{"compound": "Ru2PtCu2Al3", "space_group": "Cmm2", "method": "PET-MAD-S 1.6 (machine-learned potential)", "frequency of the lowest Γ-point optical mode (negative values denote imaginary frequencies) [cm⁻¹]": 51.74}
{"compound": "KSrMg4", "space_group": "F-43m", "method": "PBEsol", "frequency of the lowest Γ-point optical mode (negative values denote imaginary frequencies) [cm⁻¹]": 104.1, "electron-phonon coupling constant λ": 0.374, "mean free path of electrons at 300 K [nm]": 8.303}
{"compound": "RbK2TlBr4", "space_group": "P2/m", "method": "r2SCAN", "frequency of the lowest Γ-point optical mode (negative values denote imaginary frequencies) [cm⁻¹]": 30.17, "mean electronic dielectric constant ε∞": 2.833, "polarization-averaged long-wavelength refractive index": 1.683}
{"compound": "YAu2In", "space_group": "Fm-3m", "system": "same cell size and shape as ZrAu2In", "method": "HISS", "frequency of the lowest Γ-point optical mode (negative values denote imaginary frequencies) [cm⁻¹]": 82.76}
{"compound": "Cd3ZnSe4", "space_group": "R3m", "method": "r2SCAN", "frequency of the lowest Γ-point optical mode (negative values denote imaginary frequencies) [cm⁻¹]": 28.16}
{"compound": "K2GaH5", "space_group": "P4/mmm", "method": "LDA", "frequency of the lowest Γ-point optical mode (negative values denote imaginary frequencies) [cm⁻¹]": 92.64}
{"compound": "FeSi2", "space_group": "Fm-3m", "system": "+1% biaxial strain in the (111) plane, other dimensions held", "method": "HSEsol", "frequency of the lowest Γ-point optical mode (negative values denote imaginary frequencies) [cm⁻¹]": 269.7}
{"compound": "Cs4BeAs2", "space_group": "R-3m", "method": "PBEsol", "frequency of the lowest Γ-point optical mode (negative values denote imaginary frequencies) [cm⁻¹]": 31.82}
{"compound": "MgNi2Al", "space_group": "P4/mmm", "system": "+1.5% uniaxial deformation along [110]", "method": "HSE12s", "frequency of the lowest Γ-point optical mode (negative values denote imaginary frequencies) [cm⁻¹]": 156.5}
{"compound": "Rb4PI", "space_group": "R-3m", "method": "PBEsol", "frequency of the lowest Γ-point optical mode (negative values denote imaginary frequencies) [cm⁻¹]": 33.76}
{"compound": "MgHf3As4", "space_group": "Pm-3m", "method": "vdW-DF3-opt1", "frequency of the lowest Γ-point optical mode (negative values denote imaginary frequencies) [cm⁻¹]": 45.42}
{"compound": "Ca2PF", "space_group": "Pmmn", "method": "r2SCAN", "frequency of the lowest Γ-point optical mode (negative values denote imaginary frequencies) [cm⁻¹]": 97.47}
{"compound": "MoPt2-type WPt2", "method": "HSE12", "frequency of the lowest Γ-point optical mode (negative values denote imaginary frequencies) [cm⁻¹]": 116.1}
{"compound": "MgHg4O5", "space_group": "I4/m", "method": "r2SCAN", "frequency of the lowest Γ-point optical mode (negative values denote imaginary frequencies) [cm⁻¹]": 52.93}
{"compound": "SrMgBeN2", "space_group": "I4mm", "method": "PBEsol", "frequency of the lowest Γ-point optical mode (negative values denote imaginary frequencies) [cm⁻¹]": -194.3}
{"compound": "SrLaAu2P2", "space_group": "P-3m1", "system": "-2.4% uniaxial deformation along [11-20]", "method": "PBEsol", "frequency of the lowest Γ-point optical mode (negative values denote imaginary frequencies) [cm⁻¹]": 57.87}